{"formula": "strontium zinc oxide (Sr5ZnO6)", "sg": "C2/m", "xc": "r²SCAN", "mean distance from the Zn site to its 6 nearest neighbours [Å]": 2.414}
{"formula": "lead zinc tin sulfide (Pb3ZnSn2S6)", "sg": "C2/m", "xc": "PBEsol", "mean distance from the Zn site to its 6 nearest neighbours [Å]": 2.641}
{"formula": "Pb2Zn2SSe3", "sg": "Pm", "xc": "PBEsol", "mean distance from the Zn site to its 6 nearest neighbours [Å]": 2.742}
{"formula": "strontium zinc iodide (Sr2ZnI6)", "sg": "C2/m", "xc": "r²SCAN+rVV10", "mean distance from the Zn site to its 6 nearest neighbours [Å]": 2.938}
{"formula": "MgZn3S4", "sg": "C2/m", "xc": "HSE06", "mean distance from the Zn site to its 6 nearest neighbours [Å]": 2.547}
{"formula": "Pb2Zn2SeSTe2", "sg": "Pm", "case": "fixed Pb2Sn2SeSTe2 cell", "xc": "HSE06", "mean distance from the Zn site to its 6 nearest neighbours [Å]": 3.017}
{"formula": "Zn2Sn2S3Se", "sg": "Cm", "xc": "PBEsol", "mean distance from the Zn site to its 6 nearest neighbours [Å]": 2.769}
{"formula": "zinc vanadium telluride (ZnV2Te4)", "sg": "C2/m", "xc": "r²SCAN", "mean distance from the Zn site to its 6 nearest neighbours [Å]": 2.864}